Computed values

r2SCAN+rVV10 run on adsorbate-free Mo (110) facet, F atom (bonded to 3 Mo of the surface) of reacted HF (split into F (on Mo) and H (on Mo)), adsorbed at a surface density of 0.89 × 10¹⁴ per cm² (remark: other products may be lower) finished: shortest adsorbate–surface F–Mo distance = 2.14 angstrom, length of the longest bond from fluorine to surface molybdenum = 2.30 angstrom, height relative to the topmost heavy atom of the surface before adsorption = 1.5 angstrom